When Mg$_{4}$CuAg$_{3}$ in P4/mmm is calculated with DFT (r2SCAN) (remark: metallic, and in good metals electrons carry most of the heat), the bulk/shear modulus ratio is 2.14, the longitudinal wave velocity is 4.49 km/s, the shear wave velocity is 2.41 km/s, the average sound velocity is 2.69 km/s, the Debye temperature is 310 K and the minimum lattice contribution to the thermal conductivity is 0.77 W/m·K.
When Rh$_{5}$CuIn$_{6}$ in P2/m is calculated with DFT (r2SCAN) (remark: metallic, and in good metals electrons carry most of the heat), the bulk/shear modulus ratio is 3.07, the longitudinal wave velocity is 4.59 km/s, the shear wave velocity is 2.19 km/s, the average sound velocity is 2.46 km/s, the Debye temperature is 288 K and the minimum lattice contribution to the thermal conductivity is 0.77 W/m·K.
When YNi$_{3}$P$_{2}$ in C2/m is calculated with DFT (r2SCAN) (remark: metallic, and in good metals electrons carry most of the heat), the bulk/shear modulus ratio is 1.99, the longitudinal wave velocity is 6.47 km/s, the shear wave velocity is 3.55 km/s, the average sound velocity is 3.96 km/s, the Debye temperature is 497 K and the minimum lattice contribution to the thermal conductivity is 1.3 W/m·K.
When Cu$_{3}$AuAl$_{2}$ in I4$_{1}$/amd is calculated with DFT (r2SCAN) (remark: metallic, and in good metals electrons carry most of the heat), the bulk/shear modulus ratio is 2.62, the longitudinal wave velocity is 4.94 km/s, the shear wave velocity is 2.48 km/s, the average sound velocity is 2.79 km/s, the Debye temperature is 349 K and the minimum lattice contribution to the thermal conductivity is 0.98 W/m·K.